{"compound": "a-Al2O3 (7.2 OH/nm²)", "system": "reaction O-[C3H9Si]* + MoCl5 → O-MoCl4* + [C3H9Si]Cl at a full inhibitor layer of (dimethylamino)trimethylsilane (bound by SiMe3(NMe2) + H* → SiC3H9* + C2H7N; 2.7 per nm²), less one molecule per cell,, supercell area of 1.11 nm²", "method": "HSE06-D3(BJ)//r²SCAN+rVV10", "remark": "not checked against measurements; one patch of a glass that a learned potential made; the slab has a lower form", "transition-state energy (relative to the separated reactants) [eV]": -0.02, "activation barrier (from the adsorbed state) [eV]": 1.54, "reaction energy (from the separated reactants to the adsorbed products) [eV]": -2.16, "reaction energy (from the separated reactants to the separated products) [eV]": -1.57}
{"compound": "CF3⁺ + As(CF3)2 + 2e⁻ fragmentation channel of gas-phase As(CF3)3 under electron impact", "method": "ωB97M-V//ωB97X-D3(BJ)", "remark": "not checked against measurements", "thermochemical threshold energy at 0 K [eV]": 11.58}
{"compound": "indium zinc oxide (amorphous, 1 In per 1 Zn)", "system": "Zn atom (bonded to 5 O; 3.67 Å from the defect) at interstitial H (charge +1; as a hydroxyl; nearest metals In at 2.6 Å, Zn at 2.6 Å, In at 2.7 Å, In at 2.9 Å and In at 3.0 Å)", "method": "HSE06 on r²SCAN geometries", "remark": "such values missed their lab check; a learned potential made the glass; includes a lasting rearrangement of the glass", "quadrupole coupling C_Q of ⁶⁷Zn [MHz]": -26.9}
{"compound": "gas-phase DEA reaction SbBr2 + e⁻ → SbBr + Br⁻", "method": "PBE0-D3(BJ)//ωB97X-D3(BJ)", "remark": "not checked against measurements", "thermochemical threshold energy at 0 K [eV]": -0.54}
{"compound": "c-indium(III) oxide", "system": "Ga(In) defect, charge 0, on the In site with 6 O at 2.18 Å, atom: In with 6 O at 2.18 to 2.20 Å, 5.1 Å from the defect", "method": "HSE06 ΔSCF on r²SCAN geometries", "remark": "such values missed their lab check, which had only other elements", "core-level In 3d binding-energy shift (relative to the same site in the perfect crystal) [eV]": 0.03, "core-level In 3d binding-energy shift (relative to the mean over In's sites in the perfect crystal) [eV]": -0.01}
{"compound": "amorphous SiO2 terminated with free OH groups at 1.4 per nm²", "system": "etch step (*O)3Si(OH) + HF(g) + H2O(g) → (*O)3SiF + H2O(g) + H2O(g) (HF replacing OH, with H2O as the proton's relay), at the Si atom initially coordinated to four O atoms at 1.62, 1.64, 1.64 and 1.66 Å, breaking the 1.62 Å bond, 1.45 nm² supercell", "method": "transition-state theory on HSE06-D3(BJ)//r²SCAN+rVV10 with a ωB97M-V cluster correction", "remark": "r2SCAN+rVV10 missed its lab check on barriers; a lower adsorbed state, with the proton already passed, may exist; one patch of a glass that a learned potential made; one site of one small amorphous model; other bonds change too; the products lie above the transition state; the surface is metastable, as it has a lower form", "log10 of the rate constant of crossing the barrier in s⁻¹ (from the adsorbed state, 25 °C)": 1.2, "log10 of the rate constant of crossing the barrier in s⁻¹ (from the adsorbed state, 250 °C)": 5.7, "log10 of the rate constant of crossing the barrier in s⁻¹ (from the adsorbed state, 600 °C)": 8.0}
{"compound": "a Ga dangling bond (backed by three N) near the interface of Si3N4 on the polar faces of GaN", "system": "0.6 Å into the GaN from interface 1, the Ga face, (0001), of GaN against Si3N4, total charge 0, reaction: among the atoms of Ga-H + HF, a step that breaks Ga-H, Ga-F, Si-F and N-H and forms Ga-F and H-H", "method": "RPBE + transition-state theory with a kT/h prefactor", "remark": "one path at one site in one model; a more direct path may be much lower; not checked against measurements", "log10 of the zero-point-corrected forward rate per second (at 125 °C)": -4.1, "log10 of the zero-point-corrected forward rate per second (at 400 °C)": 3.1, "log10 of the zero-point-corrected reverse rate per second (at 125 °C)": -0.7, "log10 of the zero-point-corrected reverse rate per second (at 400 °C)": 5.1}
{"compound": "gas-phase abstraction Ni(EtCp)2 + H → Ni(cyclo[C(CHCH3)CHCHCHCH])(EtCp) + H2", "method": "PW6B95-D3(BJ)//ωB97X-D3(BJ)", "remark": "the same calculation in ωB97M-V missed its lab check on activation energies", "activation enthalpy at 298 K (from separated reactants, doublet path) [kJ/mol]": 55.4}
{"compound": "Ge(100)-p(2×2) + 6.3 HF/nm², adsorbed on the bare buckled-dimer surface", "system": "removal of one surface atom as GeF2(g), cell area 1.28 nm²", "method": "r²SCAN+rVV10", "remark": "not checked against measurements; a rebuilt layer, which a real surface needn't reach; an upper bound", "removal energy (at the easiest site found, with any ligands taken from the surface) [eV]": 2.50}
{"compound": "Ru(0001) with a quarter monolayer of atomic oxygen adsorbed at hcp hollows in a (2×2) arrangement", "system": "Hf atom (bonded to 10 C and 2 Cl, and to O of the surface) of intact adsorbed HfCp2Cl2, at a coverage of 0.99/nm²", "method": "PBEsol ΔSCF on r²SCAN+rVV10 geometries", "remark": "not checked against measurements; less sure for a transition metal in a compound", "core-level Hf 4f7/2 binding-energy shift (relative to Hf bonded to 2 Cl and 10 C in gaseous HfCp2Cl2, after adding the adsorbate-free surface's work function) [eV]": -0.46}
{"compound": "H interstitial in amorphous Ga-Zn-O (Ga:Zn = 1:5)", "method": "DD-PBE0", "remark": "a learned potential made the glass; not checked against measurements; a larger cell would probably lower r2SCAN's barrier at most sites", "standard deviation over sites of the lowest single-hop barrier (charge -1, from H on metal to a hydroxyl) [eV]": 0.25}
{"compound": "isolated Bi atom on a suspended pristine 1H-MoTe2 monolayer", "method": "r²SCAN+rVV10", "remark": "this method missed its lab check", "binding energy (at its deepest site, against the free atom, positive if bound) [eV]": 0.37, "energy relative to the free atom (at the transition state for passing through) [eV]": 1.86, "energy relative to bulk Bi (at its deepest site) [eV]": 2.17, "energy relative to bulk Bi (at the transition state for passing through) [eV]": 4.41}
{"compound": "oxidation of the Ge–Si bond in the SiGe cluster model GeH(OH)2-SiH3 by HO2⁻ in water", "system": "microsolvated by 3 additional H2O, c(etchant) = 1 mol/L, oxidation in multiple steps", "method": "PBE0-D3(BJ)/SMD//B3LYP-D4", "remark": "this method missed its lab check; the change with temperature is unreliable; ωB97M-V's barriers for Ge and SiGe are far above those from measured etch rates", "log10 of the Eyring rate per bond in s⁻¹ (80 °C, 1 mol/L of etchant)": 7.6}
{"compound": "aluminum cluster (n = 2) on a bare MgO(100) substrate", "system": "most stable structure located, not reacted with the substrate", "method": "HSE06+D3(BJ)//r²SCAN+rVV10", "remark": "the same calculation in r2SCAN+rVV10 missed its lab check", "binding energy per atom against isolated adatoms (positive if bound) [eV]": 0.66, "energy to detach one atom as an isolated adatom [eV]": 1.31, "binding energy per atom against free atoms (positive if bound) [eV]": 2.17}
{"compound": "vacant O site in amorphous Ga–Zn oxide (Ga:Zn = 1:2)", "system": "O site with 1 Ga + 2 Zn neighbours, averaged over 7 sites", "method": "HSE06", "remark": "a learned potential made the glass; not checked against measurements; the RPA puts such levels lower in energy", "transition level below conduction band (+2/0) [eV]": 0.35, "transition level below conduction band (+2/0, after any downhill hop at each charge) [eV]": 0.11}
{"compound": "ordered Hf0.5Zr0.5O2", "space_group": "#7", "system": "V(O) defect, polar orthorhombic phase, Hf and Zr in alternate (001) planes, charge 0, on the O site with 2 Hf at 2.12 to 2.24 Å and 2 Zr at 2.15 to 2.26 Å, atom: Hf with 6 O at 2.05 to 2.22 Å, 2.1 Å from the defect", "method": "HSE06 ΔSCF on r²SCAN geometries", "remark": "such values missed their lab check, which had only other elements; the frozen core may make Hf's shifts 10 to 20% too large", "core-level Hf 4f binding-energy shift (relative to the perfect crystal) [eV]": -0.51}